Within PET-OMat-S (machine-learned potential), Co3RuGeSi3 (R3) (remark: without LO-TO splitting) is found to have a highest-frequency Γ mode without LO–TO splitting of 403 1/cm. Zr2CSi (Pmmn) was studied in PET-MAD-S 1.6 (machine-learned potential) (remark: without LO-TO splitting), where its highest-frequency Γ mode without LO–TO splitting equals 569 1/cm.